Ba4PtHgI2 (P2/m, #10) by r²SCAN+rVV10 → formation energy -1.19 eV atom⁻¹
BaIr4Se8 (C2/m, #12) by r²SCAN+SOC → spin-orbit-induced spin splitting in the valence band 0.00 meV, valence-band spin-splitting coefficient α 0.00 eV Å, SOC-induced conduction-band spin splitting 0.00 meV, linear spin-splitting coefficient of the conduction band 0.00 eV Å
La3Pd2Si2N3 (I4/mmm) by r²SCAN → bulk modulus 139 GPa
Li2In (Cmcm) by r²SCAN → perceptual lightness L* 73, a* coordinate in CIELAB color space 7, color parameter b* -1, C* 7
Pb5Ge3O11 (lead germanate) (P-6, #174) by r²SCAN → n(Pb 6s) per atom summed over filled states 1.8, occupied Pb 6s band center relative to the valence band maximum -5.90 eV, n(Pb 6p) per atom summed over filled states 1.0, occupied Pb 6p band center relative to the valence band maximum -3.29 eV, n(Ge 4s) per atom summed over filled states 0.6, occupied Ge 4s band center relative to the valence band maximum -7.65 eV
Sr5Ge2Si (I4/mcm) by r²SCAN → n(Ge 4s) per atom summed over filled states 1.6, mean energy of the filled germanium 4s states measured from the Fermi level -7.61 eV, n(Ge 4p) per atom summed over filled states 4.0, mean energy of the filled germanium 4p states measured from the Fermi level -1.34 eV, n(Si 3p) per atom summed over filled states 4.2, mean energy of the filled silicon 3p states measured from the Fermi level -1.03 eV
ScNi4Sn (F-43m, #216) by r²SCAN → average net Bader charge per Sc atom 1.56 e, average net Bader charge per Ni atom -0.43 e, average net Bader charge per Sn atom 0.16 e
Sr2PtGe (P21/m, #11) by HSE06 → bandgap calculated with spin–orbit coupling (SOC) 0.00 eV